Q: What does MACE-MPA-0 (machine-learned potential) give for Cd2ZrScBi2 (space group P-4m2)?
A: The mixing enthalpy with respect to P4/nmm CdScBi and P4/nmm CdZrBi is 7.459 meV/atom.

Task: estimate the vdW-DF-cx result for Cd4ZrSc3Bi4 (space group I-42m) (remark: doubtful: it includes the strain energy of another functional's geometry).
Answer: mixing enthalpy with respect to P4/nmm CdScBi and P4/nmm CdZrBi 15.83 meV/atom